First-principles data

Compound; Symmetry; System; Theory; Result; measured
monoclinic ordered ZrSe1.5S0.5; Pm; -; r2SCAN+rVV10; "density 5.00 g/cm³; energy above competing phases 1 meV/atom; cohesive energy 5.48 eV/atom"; -
rhombohedral nickel indium tin selenide (Ni3InSnSe2); R-3m; -; PBEsol; "density 8.13 g/cm³; energy above competing phases 10 meV/atom; states at Fermi level 0.56 per eV per atom"; -
zinc blende boron monoarsenide; -; -; r2SCAN+U+rVV10; "density 5.23 g/cm³; energy above competing phases 7 meV/atom"; density = 5.22 g/cm³ (zincblende, 300 K)
cubic ordered Mg0.25Zn0.75S; P-43m; -; r2SCAN+rVV10; "density 3.60 g/cm³; energy above competing phases 26 meV/atom; cohesive energy 3.51 eV/atom"; -
orthorhombic Cd2 Hg1 Se1 Te2; Cmc2_1; -; r2SCAN+rVV10; "density 6.46 g/cm³; energy above competing phases 35 meV/atom; cohesive energy 2.29 eV/atom"; -
tetragonal silver palladium sulfide (AgPd3S4); P4_2/m; -; r2SCAN+rVV10; "density 6.38 g/cm³; energy above competing phases 23 meV/atom; cohesive energy 3.94 eV/atom; states at Fermi level 0.27 per eV per atom"; -
orthorhombic praseodymium nickel silicide (Pr3Ni4Si4); Immm; -; r2SCAN; "density 6.47 g/cm³; energy above competing phases 0 meV/atom; states at Fermi level 0.73 per eV per atom"; -
tetragonal Cr-Pd compound CrPd4; I4/m; -; r2SCAN; "density 10.75 g/cm³; energy above competing phases 11 meV/atom; cohesive energy 4.10 eV/atom; states at Fermi level 1.00 per eV per atom"; -
CuBe2GaS4; I-4; -; r2SCAN; "density 3.55 g/cm³; energy above competing phases 16 meV/atom; cohesive energy 4.22 eV/atom"; -
A15 niobium-three-tin; -; -; r2SCAN; "density 8.84 g/cm³; energy above competing phases -69 meV/atom; cohesive energy 5.83 eV/atom; states at Fermi level 1.38 per eV per atom"; density = 8.92 g/cm³ (Cr3Si type, from X-ray cell, X-ray density)
cubic titanium nitride (Ti8N7); Fm-3m; -; r2SCAN; "density 5.29 g/cm³; energy above competing phases 18 meV/atom; cohesive energy 6.59 eV/atom; states at Fermi level 0.64 per eV per atom"; -
orthorhombic cesium praseodymium manganese telluride (CsPrMnTe3); Cmcm; -; r2SCAN+rVV10; "density 5.18 g/cm³; energy above competing phases 3 meV/atom"; -
niobium trisulphide-I; P-1; nonmagnetic calculation; r2SCAN+rVV10; "density 4.09 g/cm³; cohesive energy 4.95 eV/atom"; NbS3 (distorted ZrSe3 type, P-1): density = 4.143 g/cm³
monoclinic niobium molybdenum sulfide (NbMoS4); Pm; -; rev-vdW-DF2; "density 4.78 g/cm³; energy above competing phases 9 meV/atom; states at Fermi level 0.46 per eV per atom"; -
triclinic C4 I15 La10; P-1; -; r2SCAN+rVV10; "density 5.38 g/cm³; energy above competing phases -4 meV/atom; cohesive energy 4.76 eV/atom; states at Fermi level 0.19 per eV per atom"; -
rock salt titanium(III) nitride; Fm-3m; -; r2SCAN; "density 5.42 g/cm³; energy above competing phases -66 meV/atom; cohesive energy 6.67 eV/atom; states at Fermi level 0.41 per eV per atom"; density = 5.4 g/cm³ (face-centred cubic, 298 K), cohesive energy = 6.63 eV per atom (cubic, atomization energy from thermochemical data at 298 K)
hexagonal lanthanum zinc rhodium sulfide (La3ZnRhS7); P6_3; -; r2SCAN; "density 4.84 g/cm³; energy above competing phases 42 meV/atom; cohesive energy 5.11 eV/atom"; -
Cd3In2Se6; R3; -; r2SCAN+rVV10; "density 5.46 g/cm³; energy above competing phases 21 meV/atom; cohesive energy 3.01 eV/atom"; -
monoclinic Ca1 O6 Si2 V1; C2/c; -; r2SCAN+U; "density 3.57 g/cm³; energy above competing phases -10 meV/atom"; -
scheelite-type lead molybdenum oxide; -; -; r2SCAN; "density 6.79 g/cm³; energy above competing phases -87 meV/atom; cohesive energy 5.28 eV/atom"; density = 6.7 g/cm³ (tetragonal, 298 K)
CuZnW2O8; P-1; -; r2SCAN; "density 7.87 g/cm³; energy above competing phases 7 meV/atom; cohesive energy 5.63 eV/atom"; -
monoclinic Cu1 La1 S1 Te1; P2_1/c; -; r2SCAN; "density 6.33 g/cm³; energy above competing phases -10 meV/atom; cohesive energy 4.77 eV/atom"; -
NiAs-type scandium monotelluride; -; -; PBEsol; "density 5.84 g/cm³; energy above competing phases -22 meV/atom; states at Fermi level 0.79 per eV per atom"; density = 5.65 g/cm³ (hexagonal, 298 K)
rhombohedral magnesium cobalt chromium sulfide (Mg2CoCr3S8); R-3m; -; r2SCAN; "density 3.37 g/cm³; energy above competing phases 37 meV/atom; cohesive energy 4.13 eV/atom"; -